{"compound": "Sc2TeSe", "space_group": "P-6m2", "system": "+4.5% uniaxial strain along [0001], other dimensions held", "method": "r2SCAN meta-GGA", "mean distance to the nearest neighbour [Å]": 2.859, "shortest distance from Se to its first shell of neighbours [Å]": 2.821, "longest distance from Se to its first shell of neighbours [Å]": 2.821}
{"compound": "ordered CaHg₀.₅Zn₀.₅Se₂", "space_group": "R3m, rhombohedral", "system": "in the Ca₂HgZnS₄ lattice", "method": "r2SCAN meta-GGA", "mean distance to the nearest neighbour [Å]": 2.547, "mean distance from the Se site to its first shell of neighbours [Å]": 2.578}
{"compound": "MgZnSe2", "space_group": "P-4m2", "system": "+1.5% shear strain between [100] and [001]", "method": "r2SCAN meta-GGA", "mean distance to the nearest neighbour [Å]": 2.489, "shortest distance from Se to its first shell of neighbours [Å]": 2.467, "longest distance from Se to its first shell of neighbours [Å]": 2.559}
{"compound": "Pd6Au2Mg3Cd", "space_group": "I4mm", "system": "on the lattice of Pd6Au2Zn3Cd", "method": "r2SCAN meta-GGA", "mean distance to the nearest neighbour [Å]": 2.683, "mean distance from the Mg site to its 12 nearest neighbours [Å]": 2.768}